Simulation summary

Ge (space group Fd-3m), Au dopant on the Ge lattice site at the Shockley partial with 30° between its line and Burgers vector, Burgers vector 1/6⟨112⟩, line along ⟨110⟩, glide plane (111), core structure: glide set, with its core atoms paired along the line, one defect per 16.1 Å of line / r2SCAN / distance between Au and its closest neighboring atom at the core, charge -1: 2.47 Å / Loewdin partial charge of the gold atom at the dislocation core, for overall defect charge -1: 0.69 e / core-centre distance of the minimum-energy site, charge -1: 2.1 Å / Voronoi excess volume, before segregation, of its most favourable core site at charge -1: 8.5 %